formula  system  method  remark  (+2/+1) charge transition level above the VBM of amorphous In$_2$O$_3$ [eV]  (+1/0) charge transition level above the VBM of amorphous In$_2$O$_3$ [eV]
interstitial oxygen near the interface between amorphous HfO$_2$ and the underlying amorphous In$_2$O$_3$  1.1 Å into the amorphous In2O3 from interface 2, bonded to 2 In + 1 O at charge +2, bonded to 1 Hf + 3 In at charge -2  TASK  one site in one model; a metastable level in HSE06; the glass itself may hold the carrier; includes a wider rearrangement of the stack; the defect moves or rebonds away from this site; not converged with the cell's size; its depth differs with its charge; the same calculation in HSE06 missed its lab check  1.14  0.77